{"formula": "CrSn₄Se₈", "sg": "R-3m, No. 166", "xc": "r²SCAN+rVV10", "Se 4p-band center vs. EF (occupied states) [eV]": -3.27}
{"formula": "La₄SnS₃", "sg": "I4/mmm, No. 139", "xc": "r²SCAN+rVV10", "Sn 5p-band center vs. EF (occupied states) [eV]": -1.70, "number of electrons in occupied 3p states per S atom": 4.6, "S 3p-band center vs. EF (occupied states) [eV]": -4.37}
{"formula": "CaLaTe2", "sg": "R-3m", "xc": "r²SCAN+rVV10", "Te 5p-band center vs. EF (occupied states) [eV]": -3.88}
{"formula": "Rb3Ce2MgS6", "sg": "C2/m", "xc": "r²SCAN+rVV10", "S 3p-band center vs. EF (occupied states) [eV]": -2.36}